{"formula": "amorphous In-Ga-Zn oxide (In:Ga:Zn = 1:1:4)", "case": "O atom (bonded to 1 In, 1 Ga and 1 Zn; 3.12 Å from the defect) at an O vacancy holding one H (charge +1; as H on metal; the missing O was bonded to 1 In, 1 Ga and 2 Zn; nearest metals Ga at 1.8 Å, Zn at 2.0 Å, In at 2.5 Å, Zn at 2.6 Å and Ga at 3.2 Å)", "xc": "r²SCAN", "remark": "not checked against measurements; a learned potential made the glass; without the cell's charged background, about 0.2 eV higher per unit of positive charge; with the core hole its sign may differ", "O 1s XPS binding energy shift (initial-state approximation) referenced to the mean of all O sites in the defect-free film [eV]": -0.27, "O 1s binding energy shift in the initial-state approximation, relative to the same atom without the defect [eV]": -0.02}